Formula, Space group, System, Method, Remark, Result
monoclinic ZrSnPtS6 (zirconium tin platinum sulfide), Cm, -, HSE06 hybrid DFT, -, calculated band gap E_g 1.96 eV
H2P2ZrO6, -, "N on the O site (N(O)) in a sheet, 1 in every 18 substituted", DFT-LDA, doubtful, ionization potential (IP) 6.12 eV
LiMgN, F-43m, "(110) surface, 8.8 Å film", r2SCAN meta-GGA, -, ionization potential (IP) 4.15 eV
tetragonal Zr-Rh-Cu compound ZrRh2Cu, P4/mmm, "Pt on the Cu site (Pt(Cu)), 1 in every 8 substituted", r²SCAN+D3(BJ), -, energy of substitution -0.79 eV
monoclinic Ni2Hf3Si2Ge2, Cm, -, HSE06 hybrid DFT, -, D(E) averaged from about 0.4 eV below to about 0.4 eV above E_F 0.281 states/eV per atom; ΔE_mix vs. C2/m Hf3Ni2Si4 and C2/m Hf3Ni2Ge4 9.531 meV per atom
GeSe, Amm2, -, r²SCAN+rVV10, -, D(E) averaged from about 0.4 eV below to about 0.4 eV above E_F 0.086 states/eV per atom
tetragonal Ta-V-Ga compound TaV2Ga, P4/mmm, -, r²SCAN+SOC, -, D(E) averaged from about 0.4 eV below to about 0.4 eV above E_F 0.801 states/eV per atom
tetragonal Sr-Ca-Mg compound SrCa8Mg4, I4/mmm, -, PET-OMAD-S (machine-learned potential), -, elastic stiffness constant C44 9.54 GPa; polycrystalline Poisson's ratio ν (Hill average) 0.266